Calculated properties

Task: estimate the r2SCAN + transition-state theory result for amorphous SnO2 containing an H_i defect (sample #2, 156 atoms) (remark: a learned potential made the glass; the activation energy is too high, to judge by measurements on In-Ga-Zn oxides).
Answer: diffusion activation energy of the defect (charge state +1, 100–400 °C) 1.48 eV and log₁₀(D₀ / cm² s⁻¹) for charge state +1, 100–400 °C -1.0

Q: What does HISS + transition-state theory with r2SCAN prefactors give for hydrogen interstitial (H_i) in a-In-W-Zn-O with In:W:Zn = 3:1:2 (average over samples) (remark: a learned potential made the glass; the activation energy is too high, to judge by measurements on In-Ga-Zn oxides)?
A: The diffusion activation energy of the defect (charge state +1, 100–400 °C) is 1.24 eV.

Task: estimate the r2SCAN + transition-state theory result for interstitial H in amorphous In-Ga-Zn oxide (In:Ga:Zn = 1:3:6) (154-atom sample no. 1) (remark: a learned potential made the glass; the activation energy is too high, to judge by measurements).
Answer: diffusion activation energy of the defect (charge state +1, 100–400 °C) 1.05 eV and log₁₀(D₀ / cm² s⁻¹) for charge state +1, 100–400 °C -1.6

Task: estimate the HSE06 + transition-state theory with r2SCAN prefactors result for hydrogen interstitial (H_i) in a-In-Ga-Zn-O with In:Ga:Zn = 3:2:1 (sample #1, 174 atoms) (remark: a learned potential made the glass; the activation energy is too high, to judge by measurements).
Answer: diffusion activation energy of the defect (charge state +1, 100–400 °C) 1.08 eV and log₁₀(D₀ / cm² s⁻¹) for charge state +1, 100–400 °C -2.0